Computed values

Calculations on a surface Ti atom (bonded to H and 8 Si, and to B of the adsorbate; level with the adsorbate-free surface's top heavy atom) beside intact adsorbed BH3 on pristine C54 TiSi$_{2}$(001) (at a coverage of 0.64/nm²) with r2SCAN+rVV10 (remark: the thin slab distorts; the surface is metastable, as it has a lower form; a bond of the surface opens) yield a d_Ti-H of 2.09 angstrom, a shortest Ti-Si bond distance of 2.53 angstrom, a maximum bond distance r$_{max}$(Ti–Si) of 2.98 angstrom and a Ti(surface)-B(adsorbate) bond distance of 2.75 angstrom.